Calculated properties

Formula; Symmetry; System; Method; Remark; Result; measured
CaAgP; No. 189; -; r2SCAN+rVV10; -; calculated band gap 0.00 eV; -
ZnSiO3; No. 12; neutral zinc antisite on the silicon site (Zn_Si), 30-atom supercell; PBEsol+D3; doubtful: a missing or small moment may come from starting with too little spin, or none; "net spin moment of the cell 0.000 μB; largest spin moment on one atom 0.000 μB"; -
D022 ZrAl3; No. 139; -; DFT-PBE; -; "density of states within about 0.2 eV of the Fermi level 0.345 states/eV per atom; mean Fermi velocity 5.935 10⁵ m/s"; -
Ti3Sn; Cmcm; (001) surface, 9.5 Å film; DFT-PBE; -; surface energy 1.56 J/m2; -
Mg2Si; No. 225; (111) surface plane, d_slab = 11.0 Å; HSE06@PBE; -; calculated band gap 1.00 eV; bulk Mg2Si (antifluorite, Fm-3m): band gap 0.77 eV (0 K)
zinc-blende Si0.5Ge0.5; -; (110) surface plane, 9.8 Å film with H-terminated surfaces; DFT-PBE; -; electron affinity 3.35 eV; -
TaWSi4; -; thin (010)-oriented layer, film thickness ca. 8 Å, Miller indices {001} in the underlying tetragonal lattice, Al substitution at the outermost Si positions; DFT-PBE; -; work function 3.23 eV; -
rock-salt BaTe; Fm-3m; (110) surface, 5.0 Å film; PBE+D3; -; surface energy 0.54 J/m2; -